First-principles data

PBE predicts that a neutral Zn-on-Pb antisite in ZnPb in Pm-3m (32-atom cell) has an average DOS within approximately ±0.4 eV of the Fermi level of 0.442 states/eV per atom. PBEsol predicts that the (010) surface of CrB4 in Pnnm (10.9 Å film) has an average DOS within approximately ±0.2 eV of the Fermi level of 0.300 states/eV per atom. PBEsol gives the (11-20) surface of ferroelectric LiNbO3 in R3c (5.1 Å film) an average nearest-neighbor distance of 1.850 Å, an extent of the slab's atomic coordinates along the surface normal of 4.721 Å and a min. internuclear distance of 1.782 Å. vdW-DF-cx predicts that the CsCl-type TiRu (110) surface (12.9 Å film) has an average DOS within approximately ±0.2 eV of the Fermi level of 0.631 states/eV per atom. PBE+D3(BJ) gives a 2D sheet of titanium disulfide in P-3m1 (1 layer) an average nearest-neighbor distance of 2.417 Å, a z$_{max}$ − z$_{min}$ of the atomic positions of 2.870 Å and a cell parameter a of 3.369 Å. PBE gives the Cd$_5$S$_2$SeTe$_2$ (11-20) surface in R3m (4.3 Å film) (remark: doubtful: it includes the strain energy of another functional's geometry) an E$_{surf}$ of 0.17 J/m^2. PBEsol predicts that a (010) surface slab of CoFe (about 8 Å thick ({110} on the underlying cubic axes), with Al for the outermost Fe) has an average DOS within approximately ±0.2 eV of the Fermi level of 0.927 states/eV per atom, a spin polarisation of the electronic states near the Fermi level of -50.17 % and a maximum atom-resolved spin moment of 2.348 μB. r2SCAN predicts that the epsilon-titanium monoxide (10-11) surface (7.1 Å film) has a work function of 3.47 eV. Experimentally, TiO (phase not stated) has a work function of 4.7 eV (photoemission spectroscopy). r2SCAN gives the SrCu$_2$Sb$_2$ (100) surface in P4/nmm (6.8 Å film) an average nearest-neighbor distance of 2.748 Å, an extent of the slab's atomic coordinates along the surface normal of 4.947 Å and a min. internuclear distance of 2.548 Å. vdW-DF-C09 gives NaSi$_2$N$_3$ in Cmc2$_1$ a computed largest E$_g$ near the Fermi energy of 4.497 eV and a computed HOMO-LUMO energy gap ΔE$_{HL}$ of 4.497 eV. MACE-MPA-0 (machine-learned potential) gives AlInBAs3 in P3m1, No. 156 a formation energy per atom of 0.05 eV/atom. PBEsol gives B$_{C}$ in rock-salt silicon carbide in Fm-3m (1 in 27) an average DOS within approximately ±0.4 eV of the Fermi level of 0.152 states/eV per atom.